Simulation summary

Calculations on InAl₂GaP₄ [#25] with HSE06 yield an energy of mixing from InGa3P4 and InAl3P4 in the Pmm2 structure of 0.147 meV/atom.